First-principles data

Na2ZnO2 (Ibam); SevenNet-0 (machine-learned potential); lowest optical phonon at the zone centre (negative if imaginary): -74.58 cm⁻¹
Cu2HgSnSe2Te2 (Fmm2); GGA-PBEsol; elastic Debye temperature: 191.9 K
cubic Ba3MgO (Pm-3m, #221); SOGGA; Poisson's ratio (Hill average): 0.306; longitudinal speed of sound in a polycrystal: 3.225 km/s; transverse speed of sound in a polycrystal: 1.704 km/s; elastic Debye temperature: 176.9 K
V3W2Al (P4/mmm); LDA+SOC; density of states within about 0.2 eV of the Fermi level: 0.787 states/eV per atom
rhombohedral LuNiF6 (R-3, #148), constrained to the LuRhF6 lattice; r²SCAN; net magnetic moment: 0.38 μB per atom
C40 chromium disilicide (P6222, #180), (0001) biaxial strain, ε = -1%; r²SCAN; strain normal to the (0001) plane: 0.502 %
CsBaF3 (R3c); PET-MAD-S 1.6 (machine-learned potential); shear modulus (Hill average): 6.04 GPa; Young's modulus (Hill average): 16.97 GPa; elastic constant C11: 52.70 GPa; elastic constant C12: 35.42 GPa; elastic constant C13: 24.69 GPa; elastic constant C33: 26.92 GPa
rhombohedral Ca2Cu3Sn (R-3m, #166); GGA-PBEsol; volume: 18.7 Å³ per atom